Q: What does r2SCAN+rVV10 with HSE06 band edges give for R-3m PtCoO2(01-12) on P42/mnm SnO2(100), fit 4 (remark: this method failed a lab check: a barrier's change between two metals on one substrate)?
A: The electron barrier is -0.452 eV and the hole barrier is 3.31 eV.

Task: estimate the r2SCAN+rVV10 with HSE06 band edges result for NbS2/ML α-In2Se3 (tetrahedral In down) (remark: this method failed a lab check: a barrier's change between two contacts, against spectra).
Answer: electron barrier 1.34 eV and hole barrier 0.198 eV